Simulation summary

Crystal & Case & Functional & Remark & Result \\
\hline
Mg-Si co-doped h-BN-like AlN (8.33% Mg, 8.33% Si of cation sites), constrained to be planar & Al$_{40}$Mg$_{4}$Si$_{4}$N$_{48}$ SQS supercell, one configuration, coherent with wurtzite (0001) at +2% biaxial strain & DFT-PBEsol & not checked against measurements & unit-cell dimension a 3.181 angstrom; lattice constant c 4.302 angstrom \\
slab model of the orthorhombic Pca21 HfO$_{2}$ (110) surface (free-standing, 8 cation layers) & c as polar axis, peroxo groups on both surfaces from 1 additional O per 36 Å² on each & r²SCAN+rVV10 & not checked against measurements & tensile surface stress along the 5.04 Å in-plane lattice vector (compression negative) -2.57 N/m; unsigned shear surface stress along the cell's 5.04 Å side 0.01 N/m \\